DFT results

formula; system; method; remark; result
SiH2Cl2* → SiHCl2* + H* on CoSi2(111), Si-terminated, 3.4 acac nm⁻² precoverage; 1.49 nm² cell, acac: acetylacetonate; harmonic transition-state theory on rev-vdW-DF2; "this method missed its lab check on clean surfaces' barriers; the layer has a lower arrangement that the search missed; the surface itself rearranges; counts from the reactant's rearranged layer; the top may be too high, as its layer is in a higher form than the reactant's"; base-10 logarithm of the reaction probability per incident gas molecule at 300 °C, if not blocked by the layer -9.9
dissociation of Rh(acac)3* into Rh(acac)2* and acac* on Rh(211) with 11.2 preadsorbed B atoms per nm²; 1.78 nm² cell, acac: acetylacetonate; harmonic transition-state theory on RPBE//rev-vdW-DF2; "DFT didn't follow the whole path; may be too fast, as any rise to the separated fragments isn't counted"; log10 of the reactive sticking coefficient at 300 °C -30.7
bond scission in NiCl2* yielding NiCl* + Cl* on Si-terminated NiSi2(111) after adsorption of an additional 15.6 Si atoms nm⁻²; 1.15 nm² cell; harmonic transition-state theory on optB88-vdW//rev-vdW-DF2; the same calculation in rev-vdW-DF2 missed its lab check on clean surfaces' barriers; log10 of the reactive sticking coefficient at 300 °C 0.0
the reaction Al(N(CH3)2)3* → Al(N(CH3)2)2* + N(CH3)2* on Al/Ni-terminated NiAl(110) precovered with 6.1 Cl per nm²; 1.64 nm² cell; harmonic transition-state theory on RPBE//rev-vdW-DF2; "the layer rearranges into a higher form than its reference, and a lower one may exist; the search may have missed a lower arrangement of the layer; may be too fast, as any rise to the separated fragments isn't counted"; base-10 logarithm of the reaction probability per incident gas molecule at 300 °C, if not blocked by the layer -16.5
reaction HCOOH* → HCO* + OH* on Ir(211) precovered with 1.6 hfac per nm²; 1.82 nm² cell, hfac: hexafluoroacetylacetonate; harmonic transition-state theory on r2SCAN+rVV10//rev-vdW-DF2; "the same calculation in rev-vdW-DF2 missed its lab check on clean surfaces' barriers; the barrier may be too high, as the path starts above the reactants' lowest state; any barrier to entering the layer is left out"; base-10 logarithm of the reaction probability per incident gas molecule at 300 °C, if not blocked by the layer 0.0
the reaction SiH2I2* → SiHI2* + H* on Si-terminated C54-TiSi2(111) precovered with 10.3 Cl per nm²; 1.36 nm² cell; harmonic transition-state theory on rev-vdW-DF2; "this method missed its lab check on clean surfaces' barriers; the layer has a lower arrangement that the search missed; the surface itself rearranges; counts from the reactant's rearranged layer; may include a further rebuilding of the surface; the barrier may be too low, as DFT didn't follow the whole path"; base-10 logarithm of the reaction probability per incident gas molecule at 300 °C, if not blocked by the layer -12.9
HCOOH(ads) → CHOH(ads) + O(ads) on Mo(110) at a CH2CHCHCH2 precoverage of 1.8 nm⁻²; 1.12 nm² cell; harmonic transition-state theory on RPBE//rev-vdW-DF2; "the layer has a lower arrangement that the search missed; the barrier may be too high, as the path starts above the reactants' lowest state; any barrier to entering the layer is left out"; base-10 logarithm of the reaction probability per incident gas molecule at 300 °C, if not blocked by the layer -2.0
the reaction TaBr5* → TaBr4* + Br* on Si-terminated TaSi2(10-12) precovered with 6.5 I per nm²; 1.53 nm² cell; harmonic transition-state theory on RPBE//rev-vdW-DF2; "the surface itself rearranges; the layer rearranges into a higher form than its reference, and a lower one may exist; the search may have missed a lower arrangement of the layer; only an estimate, as no saddle converged; may be too fast, as any rise to the separated fragments isn't counted"; base-10 logarithm of the reaction probability per incident gas molecule at 300 °C, if not blocked by the layer -24.3
dissociative step Si2Cl6* → 2 SiCl3* on the Si-terminated NbSi2(10-12) slab precovered to 7.8 Cl nm⁻²; 1.53 nm² cell; harmonic transition-state theory on optB88-vdW//rev-vdW-DF2; "the same calculation in rev-vdW-DF2 missed its lab check on clean surfaces' barriers; the surface itself rearranges; counts from the reactant's rearranged layer; the top may be too high, as its layer is in a higher form than the reactant's; only an estimate, as no saddle converged; may be too fast, as any rise to the separated fragments isn't counted"; base-10 logarithm of the reaction probability per incident gas molecule at 300 °C, if not blocked by the layer -33.5
SiHCl3* → SiCl3* + H* on F-precovered, Si-terminated Mo3Si(110) (14.8 F/nm²); 1.35 nm² cell; harmonic transition-state theory on RPBE//rev-vdW-DF2; "the layer has a lower arrangement that the search missed; the surface itself rearranges; counts from the reactant's rearranged layer; the top may be too high, as its layer is in a higher form than the reactant's; may include a further rebuilding of the surface; the barrier may be too low, as DFT didn't follow the whole path"; base-10 logarithm of the reaction probability per incident gas molecule at 300 °C, if not blocked by the layer -28.9
the reaction N2H4* → NH2NH* + H* on Ru(0001) precovered with 2.9 CH2CHCH2 per nm²; 1.02 nm² cell; harmonic transition-state theory on r2SCAN+rVV10//rev-vdW-DF2; "the same calculation in rev-vdW-DF2 missed its lab check on clean surfaces' barriers; any barrier to entering the layer is left out"; base-10 logarithm of the reaction probability per incident gas molecule at 300 °C, if not blocked by the layer 0.0
the reaction Si2H6* → SiH3SiH2* + H* on Ni/Si-terminated NiSi(111) precovered with 1.3 iPr-amd per nm²; 1.54 nm² cell, iPr-amd: N,N'-diisopropylacetamidinate; harmonic transition-state theory on rev-vdW-DF2; "this method missed its lab check on clean surfaces' barriers; the layer rearranges into a higher form than its reference, and a lower one may exist; the barrier may be far too high, as the top wasn't joined to the reactant; any barrier to entering the layer is left out; no saddle, as the path falls straight to the products"; base-10 logarithm of the reaction probability per incident gas molecule at 300 °C, if not blocked by the layer -1.4
elementary step Co(CO)4* → Co(CO)3* + CO* on CoSi(100) (Co/Si termination) precovered with 5.1 CH3 per nm²; 1.17 nm² cell; harmonic transition-state theory on r2SCAN+rVV10//rev-vdW-DF2; "the same calculation in rev-vdW-DF2 missed its lab check on clean surfaces' barriers; the barrier may be too low, as DFT didn't follow the whole path; no saddle was found on the path; the slab's lower magnetic state isn't used; may be too fast, as any rise to the separated fragments isn't counted"; base-10 logarithm of the reaction probability per incident gas molecule at 300 °C, if not blocked by the layer 0.0
reaction Al(N(CH3)2)3* → Al(N(CH3)2)2* + N(CH3)2* on Al-terminated θ-CuAl2(001) precovered with 2.2 dmap per nm²; 1.83 nm² cell, dmap: 1-dimethylamino-2-propoxide; harmonic transition-state theory on rev-vdW-DF2; "this method missed its lab check on clean surfaces' barriers; the surface itself rearranges; the layer rearranges into a higher form than its reference, and a lower one may exist; any barrier to entering the layer is left out; may be too fast, as any rise to the separated fragments isn't counted"; base-10 logarithm of the reaction probability per incident gas molecule at 300 °C, if not blocked by the layer -7.4
elementary step Ru(CO)4* → Ru(CO)3* + CO* on Ru/Si-terminated RuSi(110) in the CsCl structure, precovered with 14.4 Si nm⁻²; 0.97 nm² cell; harmonic transition-state theory on optB88-vdW//rev-vdW-DF2; "the same calculation in rev-vdW-DF2 missed its lab check on clean surfaces' barriers; may be too fast, as any rise to the separated fragments isn't counted"; log10 of the reactive sticking coefficient at 300 °C 0.0
reaction Ni(CH2CHCH2)(Cp)* → Ni(Cp)* + CH2CHCH2* on Ni-terminated δ-Ni2Si(100) (axes b < a < c) precovered with 22.9 Ni per nm²; 1.05 nm² cell; harmonic transition-state theory on r2SCAN+rVV10//rev-vdW-DF2; "the same calculation in rev-vdW-DF2 missed its lab check on clean surfaces' barriers; the barrier may be too high, as the path starts above the reactants' lowest state; may include the slab's own magnetism; the program warned about an electronic state; no saddle was found on the path; may be too fast, as any rise to the separated fragments isn't counted"; log10 of the reactive sticking coefficient at 300 °C 0.0
elementary step TiF4* → TiF3* + F* on Al3Ti(110) (Al termination) with CH3 pre-adsorbed at 7.1 per nm²; 1.4 nm² cell; harmonic transition-state theory on RPBE//rev-vdW-DF2; "the layer has a lower arrangement that the search missed; counts from the reactant's rearranged layer; the top may be too high, as its layer is in a higher form than the reactant's; the search may have missed a lower arrangement of the layer; the layer is metastable; may be too fast, as any rise to the separated fragments isn't counted"; base-10 logarithm of the reaction probability per incident gas molecule at 300 °C, if not blocked by the layer -19.1
reaction Ru(Me-amd)2(CO)2* → Ru(Me-amd)(CO)2* + Me-amd* on Al-terminated RuAl(100) precovered with 2.5 CH3 per nm²; 1.61 nm² cell, Me-amd: N,N'-dimethylacetamidinate; harmonic transition-state theory on r2SCAN+rVV10//rev-vdW-DF2; "the same calculation in rev-vdW-DF2 missed its lab check on clean surfaces' barriers; the barrier may be far too high, as the path may not begin at the reactant's lowest pose; any barrier to entering the layer is left out; DFT didn't follow the whole path; may be too fast, as any rise to the separated fragments isn't counted"; base-10 logarithm of the reaction probability per incident gas molecule at 300 °C, if not blocked by the layer 0.0
dissociation of adsorbed Al(C2H5)3 into adsorbed Al(C2H5)2 and C2H5 on the Al/Co-terminated CoAl(110) surface bearing 4.4 Cl atoms per nm²; 0.91 nm² cell; harmonic transition-state theory on r2SCAN+rVV10//rev-vdW-DF2; "the same calculation in rev-vdW-DF2 missed its lab check on clean surfaces' barriers; the saddle has no imaginary mode on a rigid slab; the layer rearranges into a higher form than its reference, and a lower one may exist; the slab's lower magnetic state isn't used; may be too fast, as any rise to the separated fragments isn't counted"; base-10 logarithm of the reaction probability per incident gas molecule at 300 °C, if not blocked by the layer -1.0
elementary step PtF6* → PtF5* + F* on the H-precovered (2.5 per nm²) Si-terminated PtSi(011) surface, axes b < a < c; 1.58 nm² cell; harmonic transition-state theory on r2SCAN+rVV10//rev-vdW-DF2; "the same calculation in rev-vdW-DF2 missed its lab check on clean surfaces' barriers; any barrier to entering the layer is left out; may be too fast, as any rise to the separated fragments isn't counted; further bonds break past the saddle"; base-10 logarithm of the reaction probability per incident gas molecule at 300 °C, if not blocked by the layer 0.0
dissociation of adsorbed SiCl4 into adsorbed SiCl3 and adsorbed Cl on the Si-terminated (011) surface of IrSi (b < a < c setting) precovered with 7.6 Si per nm²; 1.57 nm² cell; harmonic transition-state theory on RPBE//rev-vdW-DF2; "the saddle is mainly another motion than the bond's breaking; may be too fast, as any rise to the separated fragments isn't counted"; log10 of the reactive sticking coefficient at 300 °C -12.6